Computed values

crystal; space group; functional; modulus of elasticity in shear [GPa]; tensile modulus [GPa]; Poisson coefficient; ρ [g/cm³]; bulk modulus under hydrostatic loading [GPa]; universal anisotropy index (5G_V/GR + KV/KR − 6)
Au1 Ga6 La1; P4/mmm; DFT-r2SCAN; 38.2; 99.4; 0.30; 7.95; 83.0; 0.50
Ga2 La1 Ni4 Y1; P6̄m2; DFT-r2SCAN; 36.5; 97.0; 0.33; 7.23; 90.3; 1.0
Ca2 Ge4 Ir3 Pt1; P4̄m2; DFT-r2SCAN; 37.9; 105; 0.38; 10.5; 143; 0.74
Cu4 Pd5 Pt1; P4/mmm; DFT-r2SCAN; 49.7; 137; 0.38; 12; 184; 3.7